Calculated properties

| Compound | System | observed | Functional | Computed energy gap [eV] |
|---|---|---|---|---|
| (100)-oriented orthorhombic silver indium disulfide surface | 10.5 Å slab | bulk AgInS2 (orthorhombic, Pna21): band gap = 1.96 eV (single crystal) | HSEsol | 1.81 |